Calculated properties

formula & space group & system & method & remark & result & measured \\
\hline
ClSbSi & P3m1 & - & WC & doubtful & density of electronic states g(E) within roughly 0.2 eV on either side of the Fermi level 0.246 states/eV per atom & - \\
Pd3Bi2Se2 & R-3m & on the lattice of Pd3Bi2S2 & DFT-PBEsol & - & density of electronic states g(E) within roughly 0.2 eV on either side of the Fermi level 0.425 states/eV per atom & - \\
GaSbY$_{4}$ & R$\bar{3}$m & - & LDA (VWN) & - & density of electronic states g(E) within roughly 0.2 eV on either side of the Fermi level 0.981 states/eV per atom & - \\
BLaSc$_{3}$ & Pm$\bar{3}$m & - & WC & - & density of electronic states g(E) within roughly 0.2 eV on either side of the Fermi level 1.405 states/eV per atom & - \\
Al$_{2}$Nb & Fm$\bar{3}$m & - & WC & doubtful & density of electronic states g(E) within roughly 0.2 eV on either side of the Fermi level 1.119 states/eV per atom; average Fermi velocity 3.710 10⁵ m/s & - \\
α-W & - & - & DFT-PBE & - & density of electronic states g(E) within roughly 0.2 eV on either side of the Fermi level 0.449 states/eV per atom; average Fermi velocity 7.993 10⁵ m/s; Hill shear modulus 148.3 GPa; Young's modulus E in the Hill approximation 383.1 GPa; elastic constant C$_{11}$ 513.0 GPa; elastic constant C$_{12}$ 202.7 GPa & shear modulus 157 GPa (polycrystal, 298 K), Young's modulus 411 GPa (bcc), C11 522.39 GPa (cubic, single crystal, 297 K), C12 199 GPa (single crystal, 298 K) \\
AlBSb$_{2}$ & C2/m & - & DFT (LDA) & - & density of electronic states g(E) within roughly 0.2 eV on either side of the Fermi level 0.131 states/eV per atom & - \\
S$_{2}$Se$_{2}$TaW & P$\bar{6}$m2 & - & DFT (r2SCAN) & - & density of electronic states g(E) within roughly 0.2 eV on either side of the Fermi level 0.423 states/eV per atom & - \\
AsCdTe$_{3}$ & C2/m & - & rev-vdW-DF2 & doubtful & density of electronic states g(E) within roughly 0.2 eV on either side of the Fermi level 0.190 states/eV per atom & - \\
Be3TlPBi2 & P-6m2 & - & LAK & - & density of electronic states g(E) within roughly 0.2 eV on either side of the Fermi level 0.346 states/eV per atom & - \\
Ir$_{2}$NbZr & Amm2 & - & BLYP & - & density of electronic states g(E) within roughly 0.2 eV on either side of the Fermi level 0.724 states/eV per atom; average Fermi velocity 3.461 10⁵ m/s & - \\
Heusler MnNi2Sn & Fm-3m & +2% uniaxial strain along [110] & DFT-PBE & - & density of electronic states g(E) within roughly 0.2 eV on either side of the Fermi level 0.626 states/eV per atom; average Fermi velocity 4.472 10⁵ m/s; spin polarization around the Fermi energy -26.55 %; maximum local spin moment 3.656 μ_B & - \\
CoCu2In & P4/mmm & - & DFT-PBE & doubtful & density of electronic states g(E) within roughly 0.2 eV on either side of the Fermi level 0.483 states/eV per atom & - \\
TiGeSi & Fdd2 & at 1.5 GPa & DFT (LDA) & - & density of electronic states g(E) within roughly 0.2 eV on either side of the Fermi level 0.369 states/eV per atom & - \\
C$_{3}$NTi$_{4}$ & Pm$\bar{3}$m & -1.6% biaxial strain in the (001) plane & DFT-PBE & - & density of electronic states g(E) within roughly 0.2 eV on either side of the Fermi level 0.215 states/eV per atom & - \\
CoGePdSi & Pmm2 & - & WC & doubtful & density of electronic states g(E) within roughly 0.2 eV on either side of the Fermi level 0.527 states/eV per atom & - \\
CN$_{2}$Zr$_{3}$ & P$\bar{3}$m1 & +2.25% uniaxial strain along [1-100], other dimensions held & AM05 & - & density of electronic states g(E) within roughly 0.2 eV on either side of the Fermi level 0.297 states/eV per atom & - \\
MoReS4 & P-6m2 & at 2 GPa & revPBE & - & density of electronic states g(E) within roughly 0.2 eV on either side of the Fermi level 0.517 states/eV per atom & - \\
NiTe$_{2}$Zr$_{6}$ & P$\bar{6}$2m & - & DFT (LDA) & - & density of electronic states g(E) within roughly 0.2 eV on either side of the Fermi level 0.596 states/eV per atom & - \\
BiMn$_{2}$O$_{6}$Sr & I4mm & -3.6% uniaxial strain along [100] & PBEsol+U & - & density of electronic states g(E) within roughly 0.2 eV on either side of the Fermi level 0.107 states/eV per atom; spin polarization around the Fermi energy 100 %; maximum local spin moment 3.552 μ_B & - \\
Cd7Si & P4/mmm & - & PW91 & - & density of electronic states g(E) within roughly 0.2 eV on either side of the Fermi level 0.343 states/eV per atom & - \\
C$_{4}$GeSi$_{3}$ & R3m & - & optB88-vdW & doubtful: it relaxed to a cell whose proportions differ from the given one's by over 8% & density of electronic states g(E) within roughly 0.2 eV on either side of the Fermi level 0.146 states/eV per atom & - \\
TiN & I4/mmm & - & PBE+D3(BJ) & - & density of electronic states g(E) within roughly 0.2 eV on either side of the Fermi level 0.583 states/eV per atom; average Fermi velocity 3.828 10⁵ m/s; spin polarization around the Fermi energy -1.99 %; maximum local spin moment 0.123 μ_B & - \\
FeRu & P4/mmm & -0.5% uniaxial strain along [100] & r²SCAN+rVV10 & doubtful & density of electronic states g(E) within roughly 0.2 eV on either side of the Fermi level 1.296 states/eV per atom; average Fermi velocity 4.553 10⁵ m/s; ΔE vs. the undeformed cell 0.481 meV per atom; uniaxial stress σ (positive in tension) -2.555 GPa & - \\
Cu$_{3}$Ir$_{2}$Ni & P$\bar{3}$m1 & - & DFT-PBE & - & density of electronic states g(E) within roughly 0.2 eV on either side of the Fermi level 1.007 states/eV per atom; spin polarization around the Fermi energy -18.47 %; maximum local spin moment 0.602 μ_B & - \\
VMoN2 & P-3m1 & -1.2% biaxial strain in the (0001) plane & DFT-PBEsol & - & density of electronic states g(E) within roughly 0.2 eV on either side of the Fermi level 0.459 states/eV per atom; average Fermi velocity 5.051 10⁵ m/s; ΔE vs. the undeformed cell 6.403 meV per atom; average in-plane normal stress (+ tensile, − compressive) -9.420 GPa & - \\
AlAu$_{2}$Cu & P$\bar{6}$m2 & at 4 GPa & DFT-PBEsol & doubtful & density of electronic states g(E) within roughly 0.2 eV on either side of the Fermi level 0.226 states/eV per atom & - \\
Al$_{2}$CoMo & P4/mmm & - & AM05 & - & density of electronic states g(E) within roughly 0.2 eV on either side of the Fermi level 0.650 states/eV per atom; average Fermi velocity 3.756 10⁵ m/s & - \\
Cs & P6$_{3}$/mmc & - & MS2 & - & density of electronic states g(E) within roughly 0.2 eV on either side of the Fermi level 1.245 states/eV per atom; average Fermi velocity 5.504 10⁵ m/s & - \\
AlCoPtTi & Pmmm & - & DFT-PBEsol & - & density of electronic states g(E) within roughly 0.2 eV on either side of the Fermi level 0.837 states/eV per atom; average Fermi velocity 2.740 10⁵ m/s & - \\
CdPbS$_{2}$ & P$\bar{6}$m2 & on the lattice of PbCdSe2 & r²SCAN+rVV10 & doubtful: a control may not isolate what it is meant to, or may not be quite as described & density of electronic states g(E) within roughly 0.2 eV on either side of the Fermi level 0.334 states/eV per atom & - \\
HfN$_{3}$TiZr & P3m1 & - & DFT (r2SCAN) & - & density of electronic states g(E) within roughly 0.2 eV on either side of the Fermi level 0.343 states/eV per atom & - \\